Computed values

Q: What does r2SCAN meta-GGA give for HfZrTi2N4 [R-3m]?
A: The mean density of states in a window of roughly ±0.4 eV centred on EF is 0.387 states/eV per atom.

Q: What does PET-OMat-S (machine-learned potential) give for V substituting for Si in FeSi2 [P4/mmm] (1 in 16)?
A: The substitution energy E_sub is 0.78 eV.

Q: What does OFR2 give for Be2GeSiAs2P2 [P1]?
A: The directionally averaged hole effective mass (harmonic mean) is 0.272 m₀ and the energy of mixing ΔE_mix (reference states: Be2GeSiP4 and Be2GeSiAs4, both in space group I-4) is 3.640 meV atom⁻¹.

Q: What does DFT (PBEsol) give for Hg on the Ga site (site 4 of 5) in Ga5Al3As4Sb4 [Cm] (10% Hg)?
A: The calculated HOMO-LUMO gap is 0.000 eV.

Task: estimate the AK13 result for a neutral Ni interstitial in Ba4NiO6 [R-3c] (44-atom cell).
Answer: M_tot per cell 3.997 μB and largest on-site spin moment 1.357 μB

Q: What does r2SCAN meta-GGA give for Mg3ZnSe4 [I-42m]?
A: The bulk modulus K is 53 GPa.

Q: What does WC give for a (110) film of Ca3Pd2Au (about 7 Å thick)?
A: The mean density of states in a window of roughly ±0.2 eV centred on EF is 0.311 states/eV per atom.

Q: What does DFT-LDA give for a neutral H vacancy (5-fold site) in CsKPdH2 [I4mm] (25-atom cell)?
A: The M_tot per cell is 1 μB and the largest on-site spin moment is 0.036 μB.

Q: What does HSE06 hybrid DFT give for the InGaP2(010) surface [Cm] (6.0 Å film)?
A: The ionization potential (IP) is 5.72 eV.

Task: estimate the r2SCAN meta-GGA result for Ta5Nb3Co8 [Cm].
Answer: average distance from Ta to its 7 nearest neighbors 2.570 Å and average distance from Nb to its 7 nearest neighbors 2.572 Å

Task: estimate the r2SCAN meta-GGA result for Bi on the Sn site (next to 2 Ge and 2 Sn) in Si2GeSn [Pmm2] (1 in 8).
Answer: unit cell dimension a 4.053 Å, cell parameter along the b axis 4.094 Å, c-axis lattice parameter 11.67 Å, average nearest-neighbor distance at the 4-coordinate dopant site 2.793 Å and ΔV_atom/V_atom 0.725 %

Task: estimate the SevenNet-0 (machine-learned potential) result for Pd8PtTe6 [Pm] (middle pair).
Answer: pair binding energy (negative = bound) -0.159 eV

Q: What does r²SCAN-L give for the neutral Sc vacancy (site 2 of 3) in Sc5GaN6 [Pmmm] (48-atom cell, from the pure elements) (remark: doubtful: it includes the strain energy of another functional's geometry)?
A: The formation energy is 9.27 eV.

Q: What does DFT (PBEsol) give for MgPbSSe [P2/m]?
A: The directionally averaged hole effective mass (harmonic mean) is 0.283 m₀, the GH is 32.78 GPa, the polycrystalline Young's modulus (Hill) is 83.86 GPa, the Poisson's ratio from the Hill-averaged bulk and shear moduli is 0.279, the longitudinal wave velocity of the polycrystalline aggregate is 4.156 km/s and the isotropic aggregate VS is 2.300 km/s.

Q: What does r2SCAN meta-GGA give for the HfNi2As2(11-20) surface [P-3m1] (7.9 Å film)?
A: The mean density of states in a window of roughly ±0.2 eV centred on EF is 0.586 states/eV per atom.

Q: What does HSE06 hybrid DFT give for Ta on the Ag site in CuAl2-type AgIn2 (1 in 8)?
A: The mean density of states in a window of roughly ±0.4 eV centred on EF is 0.409 states/eV per atom.